First-principles data

| Crystal | Space group | Functional | Result |
|---|---|---|---|
| LiCrC$_{2}$O$_{6}$ | No. 148 | Boltzmann equation in r2SCAN+U | share of the lattice thermal conductivity that is tunnelling between modes at 300 K by the Boltzmann equation in r2SCAN+U 2.90 %; mean width of the phonons, as a share of their frequency, at 300 K by the Boltzmann equation in r2SCAN+U 2.30 % |
| RaCuAsO$_{4}$F | No. 19 | Boltzmann equation in r2SCAN+U | share of the lattice thermal conductivity that is tunnelling between modes at 300 K by the Boltzmann equation in r2SCAN+U 21.65 %; mean width of the phonons, as a share of their frequency, in r2SCAN+U at 300 K 3.6 % |
| Ag2CuRuO4 | P2/m | Boltzmann equation in r2SCAN+U | share of the lattice thermal conductivity that is tunnelling between modes at 300 K by the Boltzmann equation in r2SCAN+U 5.00 %; mean width of the phonons, as a share of their frequency, in r2SCAN+U at 300 K 3.2 % |
| ZrWO4 | I41/amd | Boltzmann equation in r2SCAN+U | share of the lattice thermal conductivity that is tunnelling between modes at 300 K by the Boltzmann equation in r2SCAN+U 7.70 %; mean width of the phonons, as a share of their frequency, at 300 K by the Boltzmann equation in r2SCAN+U 2.44 % |
| VSiO3 | C2/c | Boltzmann equation in r2SCAN+U | share of the lattice thermal conductivity that is tunnelling between modes at 300 K by the Boltzmann equation in r2SCAN+U 1.84 %; mean width of the phonons, as a share of their frequency, in r2SCAN+U at 300 K 0.7 % |
| ScV2O6 | Cm | Boltzmann equation in r2SCAN+U | share of the lattice thermal conductivity that is tunnelling between modes at 300 K by the Boltzmann equation in r2SCAN+U 15.94 %; mean width of the phonons, as a share of their frequency, at 300 K by the Boltzmann equation in r2SCAN+U 4.16 % |
| W$_{3}$Hg$_{2}$O$_{8}$ | No. 186 | Boltzmann equation in r2SCAN+U | share of the lattice thermal conductivity that is tunnelling between modes at 300 K by the Boltzmann equation in r2SCAN+U 14.57 %; ratio of the best direction's lattice thermal conductivity to the worst's at 300 K by the Boltzmann equation in r2SCAN+U 1.29; lattice thermal conductivity in its worst direction at 300 K by the Boltzmann equation in r2SCAN+U 1.77 W/(m K); mean width of the phonons, as a share of their frequency, at 300 K by the Boltzmann equation in r2SCAN+U 2.34 %; mean lattice thermal conductivity in r2SCAN+U at 300 K 2.10 W/(m K) |
| BaCuSe$_{2}$O$_{6}$ | No. 15 | Boltzmann equation in r2SCAN+U | share of the lattice thermal conductivity that is tunnelling between modes at 300 K by the Boltzmann equation in r2SCAN+U 18.40 %; mean width of the phonons, as a share of their frequency, in r2SCAN+U at 300 K 3.7 % |